First-principles data

r²SCAN gives wurtzite ZnO with uncompensated vacancies on 4.17% of the O sites (stress-free, Zn48O46 cell, single domain) (remark: not checked against measurements) a piezoelectric constant e33 of 1.19 C/m², a piezoelectric constant e31 of -0.54 C/m², a piezoelectric constant e15 of -0.42 C/m² and a piezoelectric constant e31,f of a clamped film of -1.13 C/m².

PBEsol gives wurtzite ZnO co-doped with Li (4.17% of cation sites) and Ga (4.17% of cation sites) (single-domain, fully relaxed Zn$_{44}$Li$_2$Ga$_2$O$_{48}$ supercell, one special quasi-random structure) (remark: not checked against measurements) a piezoelectric constant e33 of 1.23 C/m², a piezoelectric constant e31 of -0.63 C/m², a piezoelectric constant e15 of -0.48 C/m² and a piezoelectric constant e31,f of a clamped film of -1.24 C/m².

r²SCAN gives polar orthorhombic (Pca21) Hf0.5Zr0.5O2 with Mg on 3.12% of the cation sites and compensating vacancies on 1.56% of the O sites ((001) film at -3% biaxial strain, one quasi-random Zr16Hf15MgO63 cell, single domain, axis 1 the long one and 3 along the polarization as counted from fluorite) (remark: not checked against measurements; functionals disagree widely) a piezoelectric constant e33 of -0.04 C/m².

PBEsol predicts that wurtzite AlN with 16.7% Nd on the cation sublattice (single-domain, fully relaxed Al$_{40}$Nd$_8$N$_{48}$ supercell, one special quasi-random structure) (remark: not checked against measurements) has a piezoelectric constant e33 of 1.47 C/m², a piezoelectric constant e31 of -0.67 C/m², a piezoelectric constant e15 of -0.50 C/m² and a piezoelectric constant e31,f of a clamped film of -1.23 C/m².